When Ti2CaBaO6 [P4/mmm] (uniaxial strain ∥ [001]: -1%) is calculated with DFT-PBE, the cell volume per atom is 12.3 Å³/atom.
We ran DFT-PBEsol on Hg6SeTe5 [P3m1] ([1-100]–[0001] shear strain: +3.6%) and found that its calculated energy band gap is 0.00 eV.